crystal & symmetry & case & theory & remark & formation enthalpy [eV] \\
\hline
AlGa₂PSb₂ & P1 & Vac_Ga⁰ (site 3 of 4), 36-atom host supercell, chemical potentials taken from the elemental phases & hybrid DFT (HSE06) & doubtful: it includes the strain energy of another functional's geometry & 3.22 \\
BiLaNa₂Te₄ & P2/m & Vac_Na⁰ (site 2 of 2), 32-atom host supercell, chemical potentials taken from the elemental phases & DFT (PBEsol) & - & 2.84 \\
Cu₂GeTe₃ & P1 & Vac_Ge⁰ (site 1 of 4), 24-atom host supercell, chemical potentials taken from the elemental phases & hybrid DFT (HSE06) & doubtful: it includes the strain energy of another functional's geometry & 1.77 \\
MgZn2-type ScTc₂ & - & Vac_Sc⁰, Sc-rich limit, 36-atom supercell & hybrid DFT (HSE06) & doubtful: it includes the strain energy of another functional's geometry & 4.71 \\